Computed values

| formula | space group | case | method | κph [W/mK] | κL (isotopically pure) [W/mK] | lattice contribution to the thermal conductivity with 100 nm grains [W/mK] | lattice heat diffusivity [mm²/s] | ρc_v [MJ/(m³ K)] | heat-capacity-weighted phonon–phonon linewidth in per cent of frequency |
|---|---|---|---|---|---|---|---|---|---|
| Sr3P6O6N8 | #147 | absolute temperature 600 K | r2SCAN | 2.0 | 2.0 | 1.8 | 0.71 | 2.88 | 3.2 |